[r2SCAN meta-GGA] amorphous In-Ga-Zn oxide (In:Ga:Zn = 1:2:1), Zn atom (bonded to 3 O and 1 H; to 4 O without the defect; 1.69 Å from the defect) at an O vacancy holding two H (charge 0; as two H on metals; the missing O was bonded to 1 Ga and 3 Zn; nearest metals Zn at 1.7 Å, Zn at 1.9 Å, Zn at 1.9 Å, Ga at 2.4 Å and In at 3.5 Å) (remark: such values missed their lab check; a learned potential made the glass; includes a lasting rearrangement of the glass): ⁶⁷Zn quadrupole coupling constant (C_Q) = 23.6 MHz, EFG asymmetry parameter η = 0.89
[rev-vdW-DF2//r2SCAN+rVV10] amorphous SiO2 with 4.1 OH per nm², reaction C3H9Si* + H2O → C3H10OSi + H* at a full inhibitor layer of (dimethylamino)trimethylsilane (bound by SiMe3(NMe2) + H* → SiC3H9* + C2H7N; 2.8 per nm²), 1.45 nm² cell (remark: r2SCAN+rVV10 missed its lab check on layers' densities and losses; one patch of a glass that a learned potential made; the slab has a lower form): reaction barrier from the adsorbed state = 1.63 eV, E_TS − E(separated reactants) = 1.15 eV, ΔE, separated reactants → adsorbed products = -0.17 eV, net reaction energy with reactants and products at infinite separation = 0.29 eV, ΔE_des (gaseous product) = 0.46 eV
[PBEsol ΔSCF on r2SCAN+rVV10 geometries] bare NiAl(110), C atom (bonded to 3 H and N; one of 6 alike) of intact adsorbed SiH(NMe2)3, coverage 1.08 per nm² (remark: its lab check passed, but had no case like this; at best metastable, as a reacted form is lower; the hole is probably overscreened in this small cell): carbon 1s electron binding energy below the Fermi level after calibration against a single experimental peak = 286.15 eV
[r2SCAN-D4//ωB97X-D3(BJ)] loss of Cl⁻ from GaF2Cl on gas-phase electron attachment to leave neutral GaF2 (remark: not checked against measurements): thermochemical reaction threshold ΔE(0 K) = 0.49 eV
[ωB97X-D3(BJ)] gaseous TeCl3, name: tellurium trichloride: mode 1 harmonic frequency (6 modes sorted low to high) = 80 cm-1, mode 2 harmonic frequency (6 modes sorted low to high) = 111 cm-1, mode 3 harmonic frequency (6 modes sorted low to high) = 164 cm-1, mode 4 harmonic frequency (6 modes sorted low to high) = 319 cm-1, mode 5 harmonic frequency (6 modes sorted low to high) = 324 cm-1, mode 6 harmonic frequency (6 modes sorted low to high) = 412 cm-1
[PBEsol (partly with r2SCAN force constants) + T-matrix and Boltzmann transport] zinc-blende boron phosphide [F-43m, no. 216], Ge replacing P, q = -1, no scattering by free electrons or holes (remark: the same calculation in r2SCAN missed its lab check on dopants that give free carriers): lattice thermal conductivity κ_L (300 K, 1e17 defects/cm³) = 492 W/m·K, lattice thermal conductivity at 300 K for a defect concentration of 1 × 10¹⁸ cm⁻³ = 469 W/m·K, k_L (300 K, defect conc. 1e19 cm⁻³) = 367 W/m·K, lattice thermal conductivity at 300 K for a defect concentration of 1 × 10²⁰ cm⁻³ = 198 W/m·K, phonon thermal conductivity at 300 K and a defect density of 1 × 10²¹ cm⁻³ = 76.4 W/m·K
[DFT (PBEsol)] Al3Ni [Pnma, no. 62], O at an interstitial site (remark: not checked against measurements): E_f − E_f,min for O sites, Al-rich limit bounded by zero native defect formation energy = 0.79 eV, E_f − E_f,min for O sites, Ni-rich limit bounded by zero native defect formation energy = 0.00 eV, formation energy relative to the most stable O site, at the midpoint of the chemical potential range = 0.00 eV
[B2GP-PLYP-D3(BJ)//ωB97X-D3(BJ)] the gas-phase dissociative electron attachment e⁻ + SiCl(OSiH3) → SiCl⁻ + SiH3O (remark: not checked against measurements): thermochemical reaction threshold ΔE(0 K) = 4.36 eV
[r2SCAN meta-GGA] Ti2AlC [P63/mmc, no. 194], boron trapped by the titanium vacancy (remark: not checked against measurements; the lone vacancy reconstructs, with one Al atom moved from its own site to a site of Ti): base-10 logarithm of the number of vacancies per host atom needed to bind half of the boron atoms at 100 °C = -9.5, base-10 logarithm of the number of vacancies per host atom needed to bind half of the boron atoms at 400 °C = -5.0, base-10 logarithm of the number of vacancies per host atom needed to bind half of the boron atoms at 800 °C = -2.9
[r2SCAN+rVV10] polar orthorhombic (Pca21) ZrO2 with Ge on 6.25% of the cation sites and uncompensated vacancies on 3.12% of the O sites, stress-free, one quasi-random Zr30Ge2O62 cell, uniform polarization reversal with oxygen crossing the cation planes, through Pbcm (remark: this method missed its lab check; real films switch at far lower fields): forward intrinsic coercive field (maximum-slope estimate from the switching path) = 11.8 MV/cm, intrinsic coercive field from the maximum slope of the switching path, backward = 11.8 MV/cm
[r2SCAN + transition-state theory with r2SCAN vibrations] LuSi [Cmcm], 0.2 at.% excess Lu (remark: this method missed its lab check on diffusion in compounds; a lower path may exist): activation energy for net-transport (non-tracer) diffusion of whole formula units along the b axis at 300 °C = 4.70 eV, log10[D_f.u. (cm² s⁻¹)] for net mass transport, not tracer diffusion, at 100 °C, ∥ b = -64.1, log10[D_f.u. (cm² s⁻¹)] for net mass transport, not tracer diffusion, at 300 °C, ∥ b = -41.9, log10[D_f.u. (cm² s⁻¹)] for net mass transport, not tracer diffusion, at 400 °C, ∥ b = -35.7, Arrhenius prefactor for net mass transport of formula units along [010], non-tracer diffusivity = 0.3 cm²/s, ΔV* of the net-transport diffusivity of whole formula units (not tracer), along b = 1.45 atomic volumes
[PBE0-D3(BJ)//ωB97X-D3(BJ)] dissociative electron capture by gaseous Mg(SiH3)Cl to give Mg(SiH3)⁻ and atomic chlorine (remark: not checked against measurements): thermochemical reaction threshold ΔE(0 K) = 3.52 eV
[HSE06 hybrid DFT] interstitial F in amorphous In-Ga-Zn oxide (In:Ga:Zn = 4:2:3), at a site where it rests at charge -1 as a fluoride ion, with F bonded to In at 2.23 Å, In at 2.25 Å, Zn at 2.49 Å, Fermi level at the conduction band minimum, against ½F2 (remark: a learned potential made the glass; not checked against measurements; one site in one model): charged-state formation energy (q = -1) = -2.39 eV
[PBE0-D3(BJ) on r2SCAN+rVV10 geometries] methyl-terminated OSG (SiCOH) with Me/Si ≈ 0.33 (Si30C10O55H30 cell), reaction Si-CH3 + HF → Si-F + CH4 of one molecule with one Si-CH3 bond, for one representative 1.84 Å Si–C bond, attacked Si coordinated by 3 O and 1 C, leaving C by 3 H and 1 Si, at 111°, 111° and 111° to the breaking bond (remark: the same calculation in r2SCAN+rVV10 missed its lab check on reaction energies; the glass is a bond-switching model): final-state energy relative to the free reactant molecule and pristine glass (by-product in the gas phase, negative if exoergic) = -1.35 eV
[r2SCAN+rVV10] Si(100)-(2×1), with one NH2 and one H on each dimer, and every NH2 on the same side of the row, band of the wag of NH2 bonded to Si (mixed with the Si-N stretch of NH2 bonded to Si; 4 modes per cell) at the reacting site before the step N-H* + MoO2Cl2 → N-MoO2Cl* + HCl, 1.2 nm² cell: min. harmonic freq. in the band = 527 cm-1, highest harmonic frequency in the band = 547 cm-1
[r2SCAN meta-GGA] sulfur-doped InP (F-43m) with a dopant concentration of 6.1×10²⁰ atoms/cm³ (3.12% of the phosphorus replaced), neutral dopants in a periodic supercell, lattice constants fixed at the undoped r2SCAN+rVV10 values, without SOC (remark: not checked against measurements; the sampled k-points may miss some valleys): Fermi level relative to the conduction band minimum of the undoped host at the same electron concentration with a jellium background = 0.919 eV
[HSE06 ΔSCF on r2SCAN+rVV10 geometries] bare α-Al2O3(0001), F atom (bonded to Mo, and to Al of the surface; one of 2 alike) of intact adsorbed MoF6, coverage 0.73 per nm² (remark: not checked against measurements; partly dissociated, with a bond stretched by over 18%; at best metastable, as a reacted form is lower; a bond of the surface opens): F 1s binding energy shift relative to F bonded to Mo in gas-phase MoF6 = -2.20 eV
[r2SCAN meta-GGA] YAg2 [I4/mmm, no. 139], r²SCAN geometry: ballistic-limit conductance per cross-sectional area, current crossing the (001) plane = 0.421 ×10¹⁵ S/m², ballistic-limit conductance per cross-sectional area, current crossing the (100) plane = 0.445 ×10¹⁵ S/m², ballistic-limit conductance per cross-sectional area, current crossing the (110) plane = 0.471 ×10¹⁵ S/m², ballistic-limit conductance per cross-sectional area, current crossing the (101) plane = 0.452 ×10¹⁵ S/m², ballistic-limit conductance per cross-sectional area, current crossing the (111) plane = 0.467 ×10¹⁵ S/m²
[r2SCAN meta-GGA] amorphous In-Ga-Zn oxide (In:Ga:Zn = 10:1:1), O atom (neighbours In at 2.10 Å (which has 4 O), In at 2.15 Å (6 O), In at 2.26 Å (6 O), In at 2.39 Å (4 O); 2.53 Å from the defect) at interstitial H (charge -1; as H on metal; nearest metals In at 1.8 Å, In at 2.7 Å, In at 2.7 Å, In at 3.1 Å and In at 3.1 Å) (remark: not checked against measurements; a learned potential made the glass; usually not the lowest form at this charge; without the cell's charged background, about 0.2 eV higher per unit of positive charge; with the core hole its sign may differ): O 1s BE shift (initial state only) vs. mean O BE of the defect-free film = 0.63 eV, initial-state ΔBE(O 1s) vs. the same atom without the defect = -0.60 eV
[ωB97M-V//ωB97X-D3(BJ)] gaseous FeOF2, name: difluorooxoiron (remark: not checked against measurements): vertical EA = 3.25 eV
[LAK + Boltzmann transport] H-adsorbed IrAl(110) surface in the CsCl structure, 1 H atom per cell, surface cell area 101 Å² (remark: the same calculation in r2SCAN missed its lab check on pure metals; a wider cell would probably scatter more): degree of diffuse electron scattering, 1 - p (0 when purely specular) = 0.343, direction-averaged (ρ − ρ_bulk)·d per surface of a thick film = 16.76 μΩ cm nm, (ρ_film − ρ_0)·t/2 for a thick film with two identical surfaces, j ∥ [001] = 6.70 μΩ cm nm, (ρ_film − ρ_0)·t/2 for a thick film with two identical surfaces, j ∥ [1-10] = 27.12 μΩ cm nm, per-defect diffuse scattering cross section = 5.9 Å², Δ(ρd) at 1 defect/nm², relative to the clean surface = 2.87 μΩ cm nm
[transition-state theory on optB88-vdW//r2SCAN+rVV10] amorphous TiO2 surface with an OH density of 4.1 nm⁻², reaction O-H* + Ru(EtCp)(dmpd) → O-Ru(dmpd)* + EtCpH (Ru(EtCp)(dmpd) = (2,4-dimethylpentadienyl)(ethylcyclopentadienyl)ruthenium), in-plane cell area 1.46 nm², pressure of the gas 10 Pa (remark: r2SCAN+rVV10 missed its lab check on sticking probabilities; one patch of a glass that a learned potential made; with estimated vibrations): log10 of the first-order rate constant for reaction of the adsorbed species, in s⁻¹, at 250 °C = -2.6
[r2SCAN-D4//ωB97X-D3(BJ)] CHClBr → CHCl + Br (gas phase) (remark: not checked against measurements; a ground state's spin is unsure): bond dissociation energy at 0 K = 3.15 eV
[PBE0-D3(BJ) on r2SCAN+rVV10 geometries] non-crystalline SiOCN with 11 atom % H (represented by Si40O40N18C10H14), reaction Si-O + H2O → Si-OH + H-O of one molecule with one Si-O bond, for a single site chosen for its low-energy product, bond length 1.67 Å, the Si under attack bound to 3 O and 1 C and the departing O to 2 Si at 172° to that bond (remark: the same calculation in r2SCAN+rVV10 missed its lab check on reaction energies; the glass is a bond-switching model): E(product) − E(empty glass) − E(free molecule) = -1.18 eV
[HSE06 hybrid DFT] wurtzite Ga0.75Sc0.25N with 8.33% Y on the cation sublattice, no applied stress, one SQS realization with cell contents Ga32Sc12Y4N48 (remark: not checked against measurements): longitudinal wave velocity along the c axis at constant electric displacement = 6.99 km s⁻¹
[transition-state theory on rev-vdW-DF2//r2SCAN+rVV10] amorphous Ta2O5 surface with an OH density of 4.7 nm⁻², reaction O-H* + Hf(MeCp)2Me2 → O-Hf(MeCp)Me2* + MeCpH (Hf(MeCp)2Me2 = dimethylbis(methylcyclopentadienyl)hafnium), in-plane cell area 1.27 nm², pressure of the gas 10 Pa (remark: this method missed its lab check on sticking probabilities; one patch of a glass that a learned potential made; the slab has a lower form; with estimated vibrations): log10 of the first-order rate constant for reaction of the adsorbed species, in s⁻¹, at 250 °C = 1.1
[PBE0-D3(BJ)//ωB97X-D3(BJ)] electron-induced heterolytic cleavage SiF4(NH3) → SiF3(NH3)⁺ + F⁻ in the gas phase (remark: not checked against measurements): thermochemical reaction threshold ΔE(0 K) = 8.97 eV
[r2SCAN+rVV10] one Kr atom on free-standing monolayer h-BN with a four-atom hole (one N and its three neighbours) whose 6 rim atoms are replaced by O, at the transition state for permeation: guest–midplane distance = 0.07 Å, in-plane distance from the defect centre = 0.04 Å, QTAIM charge of Kr = 0.02 e, shortest distance between the guest Kr and the O atoms of the sheet = 2.69 Å, pore expansion ⟨Δr_∥⟩ (mean in-plane displacement of the nearest atoms, positive away from the guest) = 0.09 Å, largest atomic shift in the 2D host lattice = 0.71 Å
[r2SCAN + spin-orbit coupling] LiPt [P-6m2] (remark: not checked against measurements): ρλ along the a axis at constant λ = 7.82 ×10⁻¹⁶ Ω m², resistivity–mean free path product for transport along c, constant-λ approximation = 37.2 ×10⁻¹⁶ Ω m², ρλ averaged over directions at constant λ = 10.6 ×10⁻¹⁶ Ω m²
[r2SCAN-D4//ωB97X-D3(BJ)] the gas-phase dissociation GaMe(OMe)2 → GaMe(OMe) + OCH3 (remark: not checked against measurements): bond dissociation energy at 0 K = 3.60 eV
[HSE06 on r2SCAN geometries] non-crystalline InGaZnO4, In atom (bonded to 6 O at 2.04 to 2.64 Å), quenched structure 6, no defects (remark: such values missed their lab check, which had only other elements; a learned potential made the glass): ¹¹⁵In nuclear quadrupole coupling constant (C_Q) = 167 MHz
[r2SCAN on HSE06 geometries] 4H-silicon carbide [P63mc, no. 186], Ti replacing Si, 4H polytype, charge -1, spin 1/2, on the quasi-cubic site of Si, about C1 symmetry, nucleus: Ti with 4 C at 2.02 to 2.12 Å, part of the defect and with the most spin (remark: not checked against measurements; not fully relaxed; sensitive to the k-mesh): ⁴⁷Ti quadrupolar coupling constant = 23.4 MHz